DFT results

## amorphous HfO2 surface with an OH density of 6.7 nm⁻², reaction O-H* + Mo(NtBu)2(NMe2)2 → O-Mo(NtBu)(NHtBu)(NMe2)2* (Mo(NtBu)2(NMe2)2 = bis(tert-butylimido)bis(dimethylamido)molybdenum), lateral cell area 2.39 nm², under 10 Pa of gas
transition-state theory on ωB97M-V//r2SCAN+rVV10 results
remark: r2SCAN+rVV10 missed its lab check on sticking probabilities; one patch of a glass that a learned potential made; with estimated vibrations
log10 of the surface reaction rate constant relative to the adsorbed state, k in s⁻¹, T = 250 °C: 7.5

## bare W(110), reaction [C4H9S]* + MoCp2H2 → H* + [C4H9S]MoH(C5H5)2 (MoCp2H2 = bis(cyclopentadienyl)dihydridomolybdenum) at a full inhibitor layer of butanethiol (bound by BuSH → C4H9S* + ½ H2; 6.1 per nm²), 1.48 nm² cell, gas at 10 Pa
transition-state theory on r2SCAN+rVV10 results
remark: not checked against measurements; from a constrained structure, not a true saddle; with estimated vibrations
log10 of the forward prefactor in s⁻¹ at 250 °C, with the adsorbed state as the initial state: 12.2
log10 of the surface reaction rate constant relative to the adsorbed state, k in s⁻¹, T = 250 °C: -47.5

## Ru(0001) (clean surface), reaction Ru(EtCp)2 → C14H17Ru* + H* (by C-H scission; Ru(EtCp)2 = bis(ethylcyclopentadienyl)ruthenium) at a full inhibitor layer of butylsilane (bound by SiH3(nBu) → SiC4H10* + H2; 6.3 per nm²), lateral cell area 1.57 nm², under 10 Pa of gas
transition-state theory on optB88-vdW//r2SCAN+rVV10 results
remark: not checked against measurements; a surface atom is drawn up, over an unknown barrier; from a constrained structure, not a true saddle; the final products' energy is unknown; the reference layer relaxed to a lower form; with estimated vibrations
log10 of the net rate per site in s⁻¹ at 150 °C, for this reaction in the absence of competing ones: -70.0
log10 of the net rate per site in s⁻¹ at 250 °C, for this reaction in the absence of competing ones: -56.9
log10 of the net rate per site in s⁻¹ at 350 °C, for this reaction in the absence of competing ones: -48.0

## clean (100) surface of TiN, reaction Co(CO)3(NO) → O* + C3CoNO3* at a full inhibitor layer of aniline (bound by aniline → C6H6N* + ½ H2; 4.5 per nm²), less one molecule per cell,, lateral cell area 1.78 nm², under 10 Pa of gas
transition-state theory on optB88-vdW//r2SCAN+rVV10 results
remark: not checked against measurements; from a constrained structure, not a true saddle; the top may be a constrained point on the way into the layer; with estimated vibrations
log10 of the net rate per site in s⁻¹ at 150 °C, for this reaction in the absence of competing ones: 3.6
log10 of the net rate per site in s⁻¹ at 250 °C, for this reaction in the absence of competing ones: 0.7
log10 of the net rate per site in s⁻¹ at 350 °C, for this reaction in the absence of competing ones: -1.9

## amorphous SiO2 with 4.1 OH per nm², SiH2I2 adsorbed on a full inhibitor layer of (dimethylamino)trimethylsilane (bound by SiMe3(NMe2) + H* → SiC3H9* + C2H7N; 2.8 per nm²), 1.45 nm² cell
optB88-vdW//r2SCAN+rVV10 results
remark: not checked against measurements; one patch of a glass that a learned potential made; the slab has a lower form
adsorption energy of the intact molecule, negative when bound: -0.58 eV

## bare Cu(111), reaction HfCpCl3 → Hf(C5H5)Cl2* + Cl* (HfCpCl3 = trichloro(cyclopentadienyl)hafnium) at a full inhibitor layer of acetic acid (bound by AcOH → C2H3O2* + ½ H2; 6.7 per nm²), less one molecule per cell,, 1.48 nm² cell, gas at 10 Pa
transition-state theory on r2SCAN+rVV10 results
remark: not checked against measurements; from a constrained structure, not a true saddle; the inhibitors move aside, over an unknown barrier; the product can fall back, so it assumes a further step that takes 1 s; the top may be a constrained point on the way into the layer; with estimated vibrations
log10 of the net rate per site in s⁻¹ at 150 °C, for this reaction in the absence of competing ones: -3.9
log10 of the net rate per site in s⁻¹ at 250 °C, for this reaction in the absence of competing ones: -5.8
log10 of the net rate per site in s⁻¹ at 350 °C, for this reaction in the absence of competing ones: -7.0